formula; space group; functional; ⟨V_Bader⟩(Sn) [Å3]; ⟨V_Bader⟩(As) [Å3]; ⟨V_Bader⟩(Te) [Å3]; ⟨V_Bader⟩(Se) [Å3]
Sn6As2Te3Se; C2/m; r2SCAN+rVV10; 23.8; 27.4; 35.2; 29.2